Simulation summary

compound  symmetry  case  method  remark  result
Mg₃ZnN  R3̄m  Co incorporated on the Zn sublattice (CoZn), 1 in 7  GGA-PBE  -  DOS near EF (about ±0.4 eV) 0.382 states/eV per atom; spin polarization ratio near the Fermi energy -17.80 %; net μ_spin per cell 0.827 μB; largest on-site spin moment 1.163 μB
Si₂CGe  P6₃mc  neutral Si vacancy (VSi) (3-fold site), 32-atom cell  PBEsol+D3  doubtful  DOS near EF (about ±0.4 eV) 0.195 states/eV per atom
ordered Ta₀.₅Nb₀.₅Si₂  P2  Al incorporated on the Si sublattice (AlSi) (site 1 of 8), 8.33% Al  GGA-PBEsol  -  DOS near EF (about ±0.4 eV) 0.293 states/eV per atom
AlV₂Re  Fm3̄m  -  MS2  -  DOS near EF (about ±0.4 eV) 1.125 states/eV per atom; mixing enthalpy with respect to Fm3̄m AlRe₃ and Fm3̄m AlV₃ -107.7 meV per atom
ThTiB₄  Cmmm  -  TPSS  -  DOS near EF (about ±0.4 eV) 0.323 states/eV per atom
Ag3O4  P21/c  -  GGA-PBE  doubtful  DOS near EF (about ±0.4 eV) 0.410 states/eV per atom
NbSeTe  P3̄m1  -  r2SCAN+rVV10  doubtful  DOS near EF (about ±0.4 eV) 0.722 states/eV per atom
ordered Ta₀.₇₅Nb₀.₂₅S₂  -  Se incorporated on the S sublattice (SeS) (next to 1 Nb and 2 Ta) in a sheet, 1 in 24  GGA-PBE  doubtful  DOS near EF (about ±0.4 eV) 0.599 states/eV per atom
Si4SnGe3  Pm-3m  -  GGA-PBEsol  -  DOS near EF (about ±0.4 eV) 0.557 states/eV per atom
LiAg₂Ga  Fm3̄m  neutral Li-on-Ga antisite defect (LiGa), 32-atom cell  GGA-PBEsol  -  DOS near EF (about ±0.4 eV) 0.267 states/eV per atom
HfNbCN  R3m  Ti substituting for Hf, 1 in 7  LDA  -  DOS near EF (about ±0.4 eV) 0.311 states/eV per atom
Pb₂TiTaO₆  P4/mmm  neutral Ti self-interstitial (Tiᵢ), 30-atom cell  r²SCAN  -  DOS near EF (about ±0.4 eV) 0.327 states/eV per atom